Calculated properties

According to rev-vdW-DF2, adsorbed CH2CH2I on Ru(0001) with preadsorbed Cl at 5.9 atoms/nm² (supercell area of 1.02 nm²) has a shortest C–Ru bond length between adsorbate and surface of 2.18 angstrom, a shortest I–Ru bond length between adsorbate and surface of 2.68 angstrom, a maximum C-H bond length within the adsorbate of 1.10 angstrom, a C-C bond length of the adsorbed species of 1.50 angstrom and a C-I bond length of the adsorbed species of 2.21 angstrom.
At the HSE level, Ir on Sn's site in rutile SnO2 [P42/mnm] (charge +2, spin 1/2, about D2h symmetry, nucleus: O with 3 Sn at 2.05 to 2.08 Å, 3.8 Å from the atom with the most spin, mean of 4 alike) shows an isotropic ¹⁷O hyperfine constant A_iso of -2.73 MHz, an axial component of the ¹⁷O hyperfine tensor, (A∥ − A_iso)/2 of -1.22 MHz, an oxygen-17 quadrupole coupling constant (QCC) of 6.73 MHz, an asymmetry parameter of the electric-field-gradient (EFG) tensor of 0.15, a spin-up minus spin-down electron count in the atom's Voronoi cell of 0.006 electrons and a p-orbital spin population in the atom's PAW sphere of 0.006 electrons.
According to RPBE//r2SCAN+rVV10, the ligand transfer F* + GeCl4 → Cl* + GeFCl3, which hands Cl to a top Sn atom (originally bonded to 6 F) on SnF4(001) (1.65 nm² supercell) (remark: not checked against measurements) has an adsorption energy before reaction (negative if bound) of 0.48 eV, a net reaction energy including product desorption, relative to the separated reactants of -0.12 eV, a reaction energy before product desorption, relative to the separated reactants of 0.22 eV and a reaction energy of the product desorption step of -0.34 eV.
According to r2SCAN+rVV10, the reaction Ga* + F* + HNMe2(g) → Ga(NMe2)* + HF(g) at a top Ga atom (originally bonded to 6 F) on GaF3(01-12) (6-fold coordinated site) (2.01 nm² supercell) (remark: not checked against measurements; a state may be metastable) has an energy change on ligand uptake of 0.20 eV.